{"formula": "hexagonal AuSnZr", "sg": "P6_3/mmc", "xc": "revTPSS", "calculated band gap [eV]": 0.00}
{"formula": "triclinic C6H6N4O2", "sg": "P-1", "case": "+3% biaxial strain in the (001) plane", "xc": "r2SCAN+D3(BJ)", "calculated band gap [eV]": 2.78}
{"formula": "monoclinic Br6CrRu", "sg": "C2/m", "xc": "HSE06 hybrid DFT", "calculated band gap [eV]": 0.00}
{"formula": "tetragonal AgFe2Ga3", "sg": "P4/mmm", "case": "on the lattice of Fe2AgAl3", "xc": "HSE03", "calculated band gap [eV]": 0.00}
{"formula": "monoclinic Cd3S2Te", "sg": "Cm", "case": "+4.5% biaxial strain in the (001) plane, other dimensions held", "xc": "PBE0-1/3", "calculated band gap [eV]": 2.46}
{"formula": "trigonal AcBi2Li2Na", "sg": "P-3m1", "xc": "DFT (PBEsol)", "calculated band gap [eV]": 0.26}
{"formula": "triclinic C10H12O8", "sg": "P-1", "case": "at 4 GPa", "xc": "r2SCAN meta-GGA", "calculated band gap [eV]": 3.23}
{"formula": "triclinic ordered Sr0.5Ca0.5Ti2O5", "sg": "P1", "xc": "HSE06 hybrid DFT", "calculated band gap [eV]": 4.65}
{"formula": "Sr2FeIr4Ge3", "sg": "P-4m2", "case": "+1.5% uniaxial strain along [110], other dimensions held", "xc": "MGGAC", "calculated band gap [eV]": 0.00}
{"formula": "tetragonal FLuO3Sr2", "sg": "P4/nmm", "xc": "CAM-B3LYP", "calculated band gap [eV]": 7.59}
{"formula": "monoclinic MoO4Zn2", "sg": "C2/c", "xc": "HSE06 hybrid DFT", "remark": "doubtful: the cell may not be fully relaxed", "calculated band gap [eV]": 1.10}
{"formula": "fluorite-type purple plague", "case": "-1% uniaxial strain along [110]", "xc": "HSE06 hybrid DFT", "calculated band gap [eV]": 0.00, "experimental value": "unstrained AuAl2 (Fm-3m): band gap = 0 eV (a metal, no gap)"}
{"formula": "orthorhombic ordered AlP0.2As0.8", "sg": "Imm2", "xc": "LAK", "calculated band gap [eV]": 2.13}
{"formula": "trigonal GaHf2Ni4Zn", "sg": "P-3m1", "case": "+1.6% uniaxial strain along [1-100]", "xc": "mBEEF", "calculated band gap [eV]": 0.00}
{"formula": "KCdCl2Br", "sg": "P4/mmm", "xc": "evGW@r2SCAN", "calculated band gap [eV]": 4.32}
{"formula": "rhombohedral Ag8BiIn3", "sg": "R3m", "xc": "HSEsol", "calculated band gap [eV]": 0.00}
{"formula": "HfZrPt2Pd4", "sg": "P4/mmm", "case": "+1.6% biaxial strain in the (110) plane, other dimensions held", "xc": "DFT (PBEsol)", "calculated band gap [eV]": 0.00}
{"formula": "rhombohedral AsCa2Cu3", "sg": "R-3m", "xc": "DFT-LDA", "calculated band gap [eV]": 0.00}
{"formula": "Ti2Mn3Au", "sg": "P63/mmc", "xc": "HSE06 hybrid DFT", "calculated band gap [eV]": 0.00}
{"formula": "tetragonal Au4Ca2GaGe3", "sg": "P-4m2", "case": "at 2 GPa", "xc": "SCAN", "calculated band gap [eV]": 0.00}
{"formula": "trigonal silicon telluride", "sg": "P-31m", "xc": "HSE06 hybrid DFT", "calculated band gap [eV]": 0.00, "experimental value": "Si2Te3 (hexagonal, P-31c): band gap = 1.89 eV"}
{"formula": "cubic F6SnTl2", "sg": "Fm-3m", "xc": "HSE06 hybrid DFT", "calculated band gap [eV]": 5.65}
{"formula": "SnPt2O6", "sg": "C2/m", "case": "+3% shear strain between [001] and [010]", "xc": "HLE16", "calculated band gap [eV]": 1.73}
{"formula": "orthorhombic Co3Mn3Ni2", "sg": "Immm", "case": "+1% biaxial strain in the (100) plane", "xc": "HSE06 hybrid DFT", "calculated band gap [eV]": 0.00}